DFT results

Q: What does MACE-MPA-0 (machine-learned potential) give for MnPtRhPd6 (Cm, monoclinic) (remark: not the ground state)?
A: The bulk modulus B0 is 166 GPa.